First-principles data

Q: What does one-shot HSE06 on r²SCAN+rVV10 orbitals and geometries give for a free-standing (11-20) film of 12 cation layers cut from hexagonal (P-3m1) La2O3 (Miller indices referred to a 3.9 × 3.9 × 6.1 Å cell, clean surface) (remark: not checked against measurements)?
A: The surface energy σ (mean of both faces) is 1.0 J/m^2 and the film energy relative to the bulk hexagonal (P-3m1) phase is 223.7 meV per cation.

Q: What does r²SCAN on r²SCAN+rVV10 geometries give for a slab model of the orthorhombic Pca21 Hf0.5Zr0.5O2 (111) surface (free-standing, 10 cation layers) (c-axis polarization, alternating hafnium and zirconium planes, uptake of 1 OH⁻ per 45 Å² on the positive face and as many H⁺ on the negative face) (remark: not checked against measurements)?
A: The surface energy σ (mean of both faces, relative to the crystal and free H2O at 0 K) is 1.0 J/m^2, the energy with respect to the bulk monoclinic (P21/c) phase and isolated H2O at 0 K is 198.4 meV per cation, the total energy of the corresponding bulk phase relative to the bulk m-phase (P21/c) is 54.6 meV per cation and the reaction energy relative to the bare film per pair of charges added to the surfaces, with uptake of H2O (negative if favorable) is -3.074 eV.

Q: What does LDA on r²SCAN+rVV10 geometries give for a c-ZrO2 (111) slab in vacuum (Fm-3m, 5 cation layers) (+3% biaxial lattice strain, bare, symmetry enforced) (remark: not checked against measurements; keeps its phase only while its symmetry is held)?
A: The surface energy σ (mean of both faces, relative to the equally strained crystal) is 1.5 J/m^2, the total energy minus that of the strain-free bulk P21/c structure is 624.6 meV per cation and the absolute electrostatic potential energy difference between the vacuum regions on either side of the slab is 0.00 eV.